CoNbSi in F$\bar{4}$3m, #216 by DFT (PBEsol) => volume 14.4 Å³/atom
Cu$_{3}$HgAg$_{3}$Pt in Pmmm, #47 by SevenNet-0 (machine-learned potential) => volume 16.0 Å³/atom